{"formula": "H–Si(100)(2×1) with one Si–H bond per dimer atom", "case": "surface Si atom (bonded to 3 Si, and to Al of the adsorbate; 0.1 Å above the adsorbate-free surface's top heavy atom) beside reacted Al(NMe2)3 (turned into C6H19AlN3 (with H from the slab, on Si)), coverage 0.85 per nm²", "xc": "r²SCAN+rVV10", "remark": "other products may be lower", "shortest bond length Si-Si [Å]": 2.37, "longest bond length Si-Si [Å]": 2.42, "bond length Si-Al (to the adsorbate) [Å]": 2.49}
{"formula": "adsorbate-free Ge(001)-(2×1) strained biaxially by −3.0% in the surface plane", "case": "reaction BH3(g) → BH2* + H* (dissociative adsorption) at the two atoms of one dimer (bare Ge and bare Ge), 2.41 nm² cell", "xc": "transition-state theory on r²SCAN+rVV10", "remark": "this method missed its lab check on barriers", "log10 of the rate constant of crossing the barrier in s⁻¹ (from the adsorbed state, 300 °C)": 12.1, "log10 of the rate constant of crossing the barrier in s⁻¹ (from the adsorbed state, 400 °C)": 12.2}
{"formula": "Ir adatom on IrSi(011) (MnP-type, Si-terminated)", "case": "ideal cut, lowest-energy termination", "xc": "PBEsol + transition-state theory with r²SCAN vibrations", "remark": "the same calculation in r2SCAN missed its lab check on pure metals' adatoms; the perfect crystal would probably distort at 0 K; a lower path may exist; the crystal distorts easily, so it may depend on the cell", "log10 of the defect's own diffusion coefficient in cm²/s at 300 °C (along [100])": -16.8}
{"formula": "unsupported (111) nanosheet comprising 5 cationic layers of m-HfO2 (P21/c)", "case": "with 4 H2O taken up on each face per 49 Å² cell", "xc": "r²SCAN on r²SCAN+rVV10 geometries", "remark": "the same calculation in r2SCAN+rVV10 missed its lab check", "surface energy (mean of both faces, relative to the crystal and free H2O at 0 K) [J/m²]": -0.2, "energy change from the bare film (per H2O taken up, negative if favorable) [eV]": -1.272}
{"formula": "gas-phase dissociative ionization e⁻ + MoCpH(CO)3 → MoCp(CO)3⁺ + H + 2 e⁻", "xc": "PBE0-D3(BJ)//ωB97X-D3(BJ)", "remark": "not checked against measurements", "thermochemical threshold energy at 0 K [eV]": 10.13}
{"formula": "gaseous RhO(OH)2⁻", "case": "anion of: dihydroxooxorhodium", "xc": "ωB97M-V//ωB97X-D3(BJ)", "remark": "a ground state's spin is unsure", "ground-state spin multiplicity": 1}
{"formula": "5L-MoS2 in the AbA/BaB/AcA/CbC/BcB stacking configuration", "case": "sites lettered from the bottom, anions in capitals", "xc": "rev-vdW-DF2", "remark": "not checked against measurements", "lattice constant (fixed at the lone layer's) [Å]": 3.163, "interlayer binding energy (per interface) [meV/Å²]": 22.72, "electrostatic potential step (vacuum above minus below) [mV]": -126.6, "out-of-plane 2D polarization (positive upward) [pC/m]": -1.121}
{"formula": "gas-phase ion-pair formation e⁻ + Si(allyl)H3 → SiH3⁻ + allyl⁺ + e⁻", "xc": "r²SCAN-D4//ωB97X-D3(BJ)", "remark": "not checked against measurements", "thermochemical threshold energy at 0 K [eV]": 9.70}
{"formula": "P21/c Hf0.5Zr0.5O2 with 3.12% of the cations replaced by Mg, charge-balanced by O vacancies at 1.56% site concentration", "case": "clamped to the polar phase's (111) plane at -1% biaxial strain, in its own lowest orientation, one quasi-random Zr16Hf15MgO63 cell", "xc": "r²SCAN+rVV10", "remark": "the monoclinic phase is strongly distorted", "density [g/cm³]": 7.712, "effective polar phonon frequency [cm-1]": 294}
{"formula": "SiOCH, modeled as methylated amorphous SiO2 with 2.8 Si-CH3 and 1.4 OH per nm²", "case": "reaction C4H7O2* + H* → nPrCOOH at a full inhibitor layer of butanoic acid (bound by nPrCOOH + OH* → C4H7O2* + H2O; 0.7 per nm²), 1.45 nm² cell", "xc": "HSE06-D3(BJ)//r²SCAN+rVV10", "remark": "r2SCAN+rVV10 missed its lab check on layers' densities and losses; one patch of a glass that a learned potential made; the products lie above the transition state; the saddle may be that of another motion; the slab may have a lower form", "activation barrier [eV]": 0.62}
{"formula": "glassy In2O3", "case": "O atom (of a hydroxyl; neighbours In at 2.20 Å (which has 5 O), In at 2.21 Å (5 O), In at 2.62 Å (6 O); H at 0.995 Å; 1.0 Å from the defect) at interstitial H (charge +1; as a hydroxyl; nearest metals In at 2.6 Å, In at 2.7 Å, In at 2.8 Å, In at 2.9 Å and In at 3.1 Å)", "xc": "r²SCAN with a full core hole", "remark": "such values missed their lab check; a learned potential made the glass", "shift of the onset of the O K-edge absorption (relative to the same atom without the defect) [eV]": 2.15, "shift of the centroid of the O K-edge absorption (relative to the same atom without the defect) [eV]": 1.10}
{"formula": "Dy2O3", "sg": "Ia-3", "case": "B on O's site", "xc": "DD-RSH-CAM", "remark": "an unsure finite-size correction", "emission width at 300 K (electron capture at charge +5) [eV]": 0.61}
{"formula": "dhcp La", "sg": "P63/mmc", "case": "r2SCAN structure", "xc": "LAK + Boltzmann transport with a constant mean free path", "remark": "the same calculation in r2SCAN missed its lab check; the structure isn't fully relaxed; the lattice has imaginary phonons at 295 K in one or more functionals", "apparent carrier density from the size of the mean Hall coefficient at 295 K [×10²² cm⁻³]": 2.39, "Hall mobility at 295 K per nm of mean free path [cm²/(V s)]": 2.03}
{"formula": "amorphous InGaZnO4 quenched at 270 K/ps", "case": "H on metal at interstitial H (charge -1)", "xc": "LAK on r²SCAN geometries", "remark": "such values missed their lab check, which had only other elements; a learned potential made the glass; some sites aren't minima in HSE06; some sites include a lasting rearrangement of the glass; most sites probably have a lower form", "size of the quadrupole coupling C_Q of ²H (mean over the 3 sites where it's bonded to 2 Zn) [MHz]": 0.053}
{"formula": "gas-phase dissociative ionization e⁻ + Si(nPr) → Si + nPr⁺ (rearranged) + 2 e⁻", "xc": "PBE0-D3(BJ)//ωB97X-D3(BJ)", "remark": "not checked against measurements", "thermochemical threshold energy at 0 K [eV]": 10.00}
{"formula": "bare Ru(0001)", "case": "surface Ru atom (bonded to H and 9 Ru; level with the adsorbate-free surface's top heavy atom) beside reacted Hf(MeCp)2Me(OMe) (split into C13H17HfO (on Ru) and CH3 (on Ru)), coverage 0.63 per nm²", "xc": "RPBE ΔSCF on r²SCAN+rVV10 geometries", "remark": "its lab check passed, but had no case like this; other products may be lower", "core-level Ru 3d5/2 binding energy (from the Fermi level, calibrated to one measured line) [eV]": 279.68, "core-level Ru 3d5/2 binding-energy shift (relative to the substrate's own line) [eV]": -0.32}
{"formula": "amorphous InGaZnO_x (In/Ga/Zn molar ratio 4/2/3)", "case": "O atom (of a hydroxyl; neighbours In at 2.11 Å (which has 6 O), In at 2.24 Å (6 O); H at 0.983 Å; 0.98 Å from the defect) at interstitial H (charge -1; as a hydroxyl; nearest metals In at 2.4 Å, In at 2.5 Å, Ga at 2.9 Å, Ga at 2.9 Å and In at 3.1 Å)", "xc": "HSE06 on r²SCAN geometries", "remark": "such values missed their lab check; a learned potential made the glass; it may ionize in a larger cell; metals trap two of the electrons, and in HSE06 such forms are almost never as stable as charge +1; includes a lasting rearrangement of the glass", "quadrupole coupling C_Q of ¹⁷O [MHz]": 6.25, "field-gradient asymmetry η": 0.63}
{"formula": "interstitial Cl in amorphous In-Ga oxide (In:Ga = 3:1)", "case": "at a site where it rests at charge -1 as a chloride ion, with Cl bonded to In at 2.63 Å, In at 2.72 Å, In at 2.84 Å, Fermi level at the conduction band minimum, against ½Cl2", "xc": "r2SCAN", "remark": "a learned potential made the glass; not checked against measurements; one site in one model", "formation energy (charge -1) [eV]": -0.09}
{"formula": "a-Ta2O5 with an OH site density of 4.7 sites/nm²", "case": "reaction O-H* + HfCp(OMe)3 → O-Hf(OMe)3* + CpH (HfCp(OMe)3 = (cyclopentadienyl)trimethoxohafnium), 1.27 nm² cell", "xc": "r²SCAN+rVV10", "remark": "this method missed its lab check on barriers; includes a rearrangement of the surface; one patch of a glass that a learned potential made; the slab has a lower form", "activation barrier (from the adsorbed state) [eV]": 1.12}
{"formula": "dissociation of adsorbed Si3H8 into SiH3SiH2SiH2* and H* on Si-terminated t-WSi2(112) (tetragonal)", "xc": "harmonic transition-state theory on rev-vdW-DF2", "remark": "this method missed its lab check on barriers", "log10 of the forward rate constant in s⁻¹ (200 °C)": 9.6, "log10 of the forward rate constant in s⁻¹ (300 °C)": 9.9, "log10 of the forward rate constant in s⁻¹ (400 °C)": 10.2, "log10 of the backward rate constant in s⁻¹ (300 °C, per site at unit coverages)": -0.1, "log10 of the reaction probability per collision from the gas (300 °C)": -2.1}
{"formula": "amorphous InGaZnO_x (In/Ga/Zn molar ratio 2/3/1)", "case": "Ga atom (bonded to 5 O at 1.90 to 2.02 Å), defect-free, quenched sample 2", "xc": "r2SCAN", "remark": "such values missed their lab check; a learned potential made the glass", "quadrupole coupling C_Q of ⁷¹Ga [MHz]": 16.0, "field-gradient asymmetry η": 0.41}
{"formula": "gas-phase dissociative ionization e⁻ + TiF4(NHMe2) → TiF3(NHMe2)⁺ + F + 2 e⁻", "xc": "r²SCAN-D4//ωB97X-D3(BJ)", "remark": "not checked against measurements", "thermochemical threshold energy at 0 K [eV]": 12.24}
{"formula": "N,N'-diisopropylformamidine adsorbed on hydroxylated α-Al2O3(0001), with 15.3 bridging OH per nm²", "case": "coverage 0.73 per nm², intact", "xc": "r²SCAN+rVV10", "deformation energy of the surface [eV]": 0.15, "deformation energy of the adsorbate [eV]": 0.21, "interaction energy of the deformed adsorbate and surface [eV]": -1.40, "nonlocal dispersion term of the adsorption energy [eV]": -0.51}
{"formula": "free pair of neutral phosphorus and scandium atoms", "case": "lowest electronic state found, relative to the separate atoms", "xc": "scalar-relativistic LDA", "remark": "not checked against measurements", "interaction energy (0.45 Å apart) [eV]": 955.7, "interaction energy (0.5 Å apart) [eV]": 713.7, "interaction energy (0.6 Å apart) [eV]": 429.5, "interaction energy (0.7 Å apart) [eV]": 279.5, "interaction energy (0.8 Å apart) [eV]": 184.3, "interaction energy (0.9 Å apart) [eV]": 116.0}